| Formula | Space group | Case | Functional | Remark | Result |
|---|---|---|---|---|---|
| Bi3NbO7 | No. 20 | point defect V_{Nb}×, 44-atom cell | DFT (r2SCAN) | - | total spin moment per cell 1 Bohr magnetons; largest single-site spin moment (m_max) 0.152 Bohr magnetons |
| Zn3Al(11-20) | No. 166 | 5.6 Å film | DFT-PBEsol | - | surface energy γ 0.93 J/m2 |
| Sr3CaCu2Sb2 | No. 115 | - | HSE12s | doubtful: it includes the strain energy of another functional's geometry | mixing energy relative to Sr2CuSb and Ca2CuSb in the Fm-3m structure 7.768 meV per atom |
| TaRh(100) | No. 51 | 20.4 Å film | r2SCAN-L | - | work function 4.37 eV |